Calculated properties

crystal  symmetry  system  theory  remark  defect formation energy [eV]
ordered Sn₀.₅Si₀.₅O₂  Cmmm  point defect Fᵢ (q = 0), 24-atom host supercell, chemical potentials taken from the elemental phases  HSE06  doubtful: it includes the strain energy of another functional's geometry  1.42